First-principles data

crystal & space group & system & method & remark & result \\
\hline
polar orthorhombic (Pca21) ZrO$_2$ with Be on 3.12% of the cation sites and compensating vacancies on 1.56% of the O sites & - & σ = 0, single SQS configuration, Zr$_{31}$BeO$_{63}$ & HSE06 & not checked against measurements; uncertain, as one strain is very soft & Hill bulk modulus 190 GPa; Hill shear modulus 91 GPa \\
gaseous Ge(GeH3)Cl3⁻ & - & doublet, anion of: trichloro(germyl)germane & ωB97X-D3(BJ) & - & largest Cl-Ge-Ge angle (at the central atom) 101 degrees \\
amorphous SiOCN with 11% H (modelled as Si40O40N18C10H14) & - & one Cl2 molecule, at one cell's lowest site, centred 2.32 Å from the nearest atom of the undisturbed glass, closest contact Cl to H 2.40 Å & rev-vdW-DF2 on r2SCAN+rVV10 geometries & not checked against measurements; the glass is a bond-switching model; for the intact gas, which may also react with the glass & solution energy (from the free gas, negative if bound) -0.40 eV \\
underdense amorphous InGaZnO$_4$ of density 5.24 g/cm³ & - & O atom (bonded to 2 In and 1 Ga at 1.82 to 2.12 Å), defect-free quenched configuration #4 & LAK on r2SCAN geometries & such values missed their lab check; a learned potential made the glass & quadrupole coupling C_Q of ¹⁷O 5.19 MHz \\
Si2N2O & Cmc21 & O on N's site, charge 0, spin 1/2, about C1 symmetry, nucleus: N with 3 Si at 1.71 to 1.75 Å, 1.75 Å from the atom with the most spin, mean of 2 alike & HSE06 & this charge is never the stable one & net p spin on the atom (in its PAW sphere) 0.035 electrons \\
the aqueous cleavage of the Ta-N bond of TaO(OH)2-NHTaO(OH)2 (a cluster model of the oxidised surface of a nitride of Ta) by HF with H3O⁺ & - & 3 further explicit waters, etchant at 1 mol/L, its parts already together, a path on which the metal first binds the new group & r2SCAN-D4/SMD//B3LYP-D4 & this method missed its lab check; includes the metal's uptake of water; the metal may hold too few waters; forms with a further bridge, which can be much lower, were left out & Gibbs energy of the reactant complex relative to the separated reactants (25 °C) -115.5 kJ/mol; Gibbs energy of the first transition state relative to the separated reactants (Ta-F forms and H transfer, 25 °C) -100.6 kJ/mol; Gibbs energy of the intermediate relative to the separated reactants (with the bond whole and a new group other than water on the metal, 25 °C) -162.8 kJ/mol; Gibbs energy of the second transition state relative to the separated reactants (Ta-N breaks, 25 °C) -111.5 kJ/mol; Gibbs energy of the product complex relative to the separated reactants (25 °C) -219.8 kJ/mol \\
the gas-phase reaction Ti(CH3CH(CH3)O)4 → TiH(CH3CH(CH3)O)3 + CH3C(CH3)O & - & - & PBE0-D3(BJ) & not checked against measurements & reaction enthalpy at 298 K 203.9 kJ/mol; reaction entropy at 298 K and 1 bar 198 J/(mol K) \\
the reaction N2H4* → NH2NH* + H* on Ru(0001) precovered with 5.9 NH per nm² & - & 1.02 nm² cell & rev-vdW-DF2 & - & N-H distance in the transition state (breaking bond) 1.50 Å; magnitude of the transition state's imaginary frequency (rigid slab) 868 cm-1; net Bader charge on the adsorbate in the transition state -0.18 e; zero-point correction to the forward barrier -0.23 eV \\
OH-terminated amorphous SiO$_2$ (4.1 OH nm⁻²) & - & reaction O-H* + SiH3(nBu) → O-SiH2(nBu)* + H2 (SiH3(nBu) = butylsilane), slab cell with a surface area of 1.45 nm² & r2SCAN+rVV10 & one patch of a glass that a learned potential made; the slab has a lower form & H-H distance at the transition state (a bond that the reaction forms) 1.04 Å; Si-O distance at the transition state (a bond that the reaction forms) 1.85 Å; O-H distance at the transition state (a bond that the reaction breaks) 1.18 Å; Si-H distance at the transition state (a bond that the reaction breaks) 1.71 Å; lower bound on the transition state's imaginary frequency 850 cm-1; zero-point correction to the transition-state energy (relative to the separated reactants) -0.08 eV \\
4H-silicon carbide & P6$_3$mc & Cr replacing Si, lowest-energy configuration for each charge state & r²SCAN & not checked against measurements & relaxation volume (charge -1, Fermi level at the valence band top) 4.8 Å³; relaxation volume (charge -1, Fermi level at the conduction band bottom) 4.4 Å³; slope of the formation energy with tensile biaxial strain in the (001) plane (charge -1, Fermi level at the valence band top) -128 meV/%; slope of the formation energy with tensile strain under uniaxial stress along [100] (charge -1, Fermi level at the valence band top, minimum over orientations) -79 meV/%; slope of the formation energy with tensile strain under uniaxial stress along [100] (charge -1, Fermi level at the valence band top, maximum over orientations) -37 meV/% \\
thermal AB-cycle ALD of CoSi$_2$ (A = Co(CO)$_3$(NO), B = SiH$_3$Cl) on Si-terminated CoSi$_2$(111) & - & doses: 10 Pa for 2 s then 100 Pa for 10 s, with 5 s purges & a mean-field microkinetic model on optB88-vdW//rev-vdW-DF2 (worse than guessing on published processes) & this model missed its lab check; the model has no sink for the precursor's carbon, so any that stays limits growth; saturation is unsure, as dense layers rebuild the surface; no growth of CoSi2, with solid Si3N4 favoured; that may be false, as this functional puts deposition too far uphill; not yet steady & net Co growth per cycle (100 °C) 0.00 atoms/nm²; net Si growth per cycle (100 °C) 0.00 atoms/nm²; net Co growth per cycle (300 °C) 0.030 atoms/nm²; net Si growth per cycle (300 °C) 0.060 atoms/nm² \\
SiH4 adsorbed on Ni-terminated δ-Ni2Si(100) (axes b < a < c) precovered with 1.9 (EtCp) per nm² & - & 1.57 nm² cell & RPBE//rev-vdW-DF2 & the same calculation in rev-vdW-DF2 missed its lab check on clean surfaces; it may split as it lands & adsorption energy (negative if bound) -0.53 eV \\
otherwise clean Ge(001)-2×1 with one Sn atom at the other end of the first atom's dimer & - & reaction H* + H* → H2(g) (recombinative desorption) at neighbouring atoms of two dimers in one row (Ge-H and Ge-H), lateral cell area of 2.56 nm² & RPBE//r2SCAN+rVV10 & r2SCAN+rVV10 missed its lab check on barriers & activation barrier 1.34 eV; reverse barrier (from the adsorbed products) 0.80 eV \\
N_O in a-Ga$_2$O$_3$ & - & at an O site with original Ga–O bond lengths of 1.79, 1.86 and 1.98 Å & HISS & a learned potential made the glass; not checked against measurements, and a related check on crystals missed; one site in one model & transition level below conduction band (+1/-1) 2.36 eV; transition level above valence band (+1/-1) 2.12 eV \\
a-Si$_3$N$_4$ with an areal density of 4.3 per nm² for NH$_2$ and 4.3 per nm² for NH & - & reaction [CH3O3S]* + Hf(NMe2)4 → NMe2* + [CH3O3S]Hf(NMe2)3 (Hf(NMe2)4 = tetrakis(dimethylamido)hafnium) at a full inhibitor layer of methanesulfonic acid (bound by MeSO3H + NH2* → CH3SO3* + NH3; 3.4 per nm²), slab cell with a surface area of 1.16 nm² & optB88-vdW//r2SCAN+rVV10 & not checked against measurements; its edge-sharing tetrahedra may be unusually reactive; one patch of a glass that a learned potential made; the slab has a lower form & reaction energy (from the separated reactants to the adsorbed products) -1.48 eV; reaction energy (from the separated reactants to the separated products) -0.39 eV \\
OH-terminated amorphous Al$_2$O$_3$ (7.2 OH nm⁻²) & - & reaction O-[C3H9Si]* + GaMe3 → O-GaMe2* + [C3H9Si]Me (GaMe3 = trimethylgallium) at a full inhibitor layer of (dimethylamino)trimethylsilane (bound by SiMe3(NMe2) + H* → SiC3H9* + C2H7N; 2.7 per nm²), less one molecule per cell,, slab cell with a surface area of 1.11 nm² & r2SCAN+rVV10 & not checked against measurements; one patch of a glass that a learned potential made; the slab has a lower form & reaction energy (from the separated reactants to the adsorbed products) 0.07 eV; reaction energy (from the separated reactants to the separated products) 0.61 eV \\
clean RuAl(110) surface & - & surface Ru atom (bonded to 6 Al and 4 Ru, and to N of the adsorbate; 0.3 Å above the adsorbate-free surface's top heavy atom; one of 2 alike) beside intact adsorbed Ta(NMe2)5, adsorbed at a surface density of 1.00 × 10¹⁴ per cm² & r2SCAN ΔSCF on r2SCAN+rVV10 geometries & its lab check passed, but had no case like this; its calibration, in a metal, may not carry over; at best metastable, as a reacted form is lower & core-level Ru 3d5/2 binding energy (from the Fermi level, calibrated to one measured line) 279.02 eV \\
reaction AlH3* + CuI* → AlH3I* + Cu* on Cu(111) & - & - & harmonic transition-state theory on rev-vdW-DF2 & this method missed its lab check on barriers; a bond is so stretched that an adsorbate may be little more than its pieces; close to its periodic image, so may depend on the cell's size; the barrier may be too low, as DFT didn't follow the whole path; no saddle was found on the path & log10 of the backward rate constant in s⁻¹ (300 °C, per site at unit coverages) 11.8 \\
hydroxyl-terminated monoclinic HfO$_2$(-111) with 2.3 terminal and 2.3 bridged OH per nm² & - & band of the bend of OH bonded to two Hf (the highest in wavenumber of 4 such; one mode per cell) at the reacting site after the step O-H* + SiMe3(NMe2) → O-SiMe3* + HNMe2, A$_{cell}$ = 1.3 nm² & PBEsol & not checked against measurements; the product may have lower forms; rough, from few k-points & infrared intensity (per cell, summed over both in-plane directions) 98 km/mol \\
the reaction Al(acac)Cl* → AlCl* + acac* on Al/Ir-terminated IrAl(110) & - & acac: acetylacetonate & harmonic transition-state theory on optB88-vdW//rev-vdW-DF2 & the same calculation in rev-vdW-DF2 missed its lab check on barriers; DFT didn't follow the whole path & log10 of the forward rate constant in s⁻¹ (200 °C) -1.1; log10 of the forward rate constant in s⁻¹ (300 °C) 1.6; log10 of the forward rate constant in s⁻¹ (400 °C) 3.5; log10 of the backward rate constant in s⁻¹ (300 °C, per site at unit coverages) 8.9 \\
gaseous CH2FO & - & name: fluoromethoxy radical & CCSD(T)//ωB97X-D3(BJ) & not checked against measurements & vertical ionization energy 12.39 eV; adiabatic ionization energy (the cation is rearranged) 7.18 eV; vertical electron affinity 2.19 eV; anion vertical detachment energy 3.06 eV \\
ScAl7N8 & Cm & Ge on Al's site, an ordered alloy, on the 2a site with 4 N neighbours at a mean 1.91 Å & r²SCAN & this charge state isn't settled & local moment on the Ge atom (charge -2, in its PAW sphere) 0.17 μB \\
tungsten (W) & Im-3m & 1/2[1-11](110) slip, 2% biaxial compressive strain in the plane & LDA on r2SCAN geometries & not checked against measurements & unstable stacking fault energy (relaxed only along the normal) 1741 mJ/m² \\
substitution step from [SnF(OH)$_3$(H$_2$O)$_2$] + HF to [SnF$_2$(OH)$_2$(H$_2$O)$_2$] + H$_2$O in water & - & - & r2SCAN-D4/SMD//B3LYP-D4 with no outer waters & not checked against measurements, and ωB97M-V/SMD's mean absolute error on binding constants is 8.1 log units & log10 of the equilibrium constant at 25 °C 7.2 \\
gas-phase reaction OCHNCO → HCO + NCO & - & - & rev-vdW-DF2//PBE0-D3(BJ) & not checked against measurements & reaction enthalpy at 298 K 394.6 kJ/mol \\
AlH$_2$ on Al-terminated θ-CuAl$_2$(001) & - & - & optB88-vdW//rev-vdW-DF2 & the same calculation in rev-vdW-DF2 missed its lab check & formation energy (against Al(s) and H2(g)) -0.42 eV \\
surface step Si$_2$H$_6$* + Cl* → SiH$_3$SiH$_2$* + HCl* on an Rh(111) slab carrying 6.0 preadsorbed Cl atoms per nm² & - & lateral cell area: 1.01 nm² & harmonic transition-state theory on rev-vdW-DF2 & this method missed its lab check on clean surfaces' barriers; a bond is so stretched that an adsorbate may be little more than its pieces; an adsorbed state may be short-lived; the path may rise further; only an estimate, as no saddle converged & log10 of the backward rate constant in s⁻¹ (300 °C, per site at unit coverages) -10.8 \\
gas-phase dissociative electron attachment e⁻ + GeMe2(tBu) → GeMe2 + tBu⁻ & - & - & PBE0-D3(BJ)//ωB97X-D3(BJ) & not checked against measurements; a structure keeps a stray imaginary mode & thermochemical threshold energy at 0 K 1.93 eV \\
H$_3$PO$_4$-mediated Ge–O cleavage of GeF$_3$-OSiH$_3$ in water (cluster model for the oxide of SiGe) & - & 1 M etchant, 3 more waters treated explicitly, associative channel & r2SCAN-D4/SMD//B3LYP-D4 & this method missed its lab check & Gibbs energy of the first intermediate relative to the separated reactants (adduct, 25 °C) -36.7 kJ/mol; Gibbs energy of the second transition state relative to the separated reactants (Ge-O forms, 25 °C) -26.2 kJ/mol; Gibbs energy of the second intermediate relative to the separated reactants (adduct, 25 °C) -62.4 kJ/mol; Gibbs energy of the third intermediate relative to the separated reactants (adduct, 25 °C) -55.1 kJ/mol; Gibbs energy of the fourth transition state relative to the separated reactants (H transfer, 25 °C) -46.8 kJ/mol; Gibbs energy of the fourth intermediate relative to the separated reactants (adduct, 25 °C) -47.7 kJ/mol \\
magnesia (MgO) & - & As replacing Mg, charge state +3, free-carrier scattering neglected, defect concentration 1 × 10²⁰ cm⁻³ & r2SCAN + T-matrix and Boltzmann transport & this method missed its lab check on dopants that give free carriers; the defect's scattering is probably a little low & reduction of the lattice thermal conductivity at 300 K 26 %; added thermal resistivity at 300 K 6.5 m K/kW \\
gas-phase fragmentation of In(OH$_2$) into atomic indium and H$_2$O & - & - & B2GP-PLYP-D3(BJ)//ωB97X-D3(BJ) & not checked against measurements & bond dissociation energy at 0 K 0.13 eV \\
Si(100)-(2×1) surface with every surface dimer terminated by one Br per atom & - & etch step (*Si)2(*SiBr)SiBr + HBr(g) → (*Si)(*SiBr)SiBr2 + *SiH (HBr breaking the Si-Si back bond), A = 1.18 nm² per surface cell & RPBE//r2SCAN+rVV10 & not checked against measurements; other bonds change too; the product probably lies well above its usual form & reaction energy (from the separated reactants to the product) 1.97 eV \\